transition-state theory on HSE06-D3(BJ)//r2SCAN+rVV10 run on methylated amorphous SiO2 with 2.8 × 10¹⁴ Si-CH3/cm² and 1.4 × 10¹⁴ OH/cm² (SiOCH model), CF3COOH adsorbed, surface cell area 1.45 nm² (remark: not checked against measurements; one patch of a glass that a learned potential made; the slab may have a lower form) finished: activation energy of non-dissociative desorption at 250 °C (Arrhenius) = 0.71 eV, decadic logarithm of the molecular desorption rate constant in s⁻¹ at 150 °C = 9.1, decadic logarithm of the molecular desorption rate constant in s⁻¹ at 250 °C = 10.7, decadic logarithm of the molecular desorption rate constant in s⁻¹ at 350 °C = 11.8, decadic logarithm of the molecular desorption rate constant in s⁻¹ at 450 °C = 12.6